{"compound": "beta-TeO2", "space_group": "No. 61", "system": "carriers: electrons", "method": "HSE06", "minimum vertical separation between the two lowest conduction bands near the CBM (HSE06, up to 5 eV) [eV]": 0.48}
{"compound": "AlZn2CuS4", "space_group": "No. 121", "method": "r2SCAN", "K0 [GPa]": 83}